{"compound": "orthorhombic GeSi3", "space_group": "#42", "method": "optB88-vdW", "volume [Å³/atom]": 22.9}